Simulation summary

## α-cristobalite SiO2(101) with 4.9 single silanols per nm², C atom (in C6H19HfInN3O2; bonded to 3 H and N; 4.9 Å above the adsorbate-free surface's top heavy atom; one of 5 alike) of the adsorbed product of the step In-O-H* + Hf(NMe2)4 → In-O-Hf(NMe2)3* + HNMe2 (earlier: InMe3 binds at O-H and loses Me as CH4, then H2O replaces the grafted group's Me with OH, releasing CH4 (twice)), coverage 0.61 per nm²
HSE06 ΔSCF on r2SCAN+rVV10 geometries results
remark: not checked against measurements; the product may have lower forms
C 1s ΔBE (ref.: C bound to 3 H and 1 N in gaseous Hf[N(CH3)2]4): 0.86 eV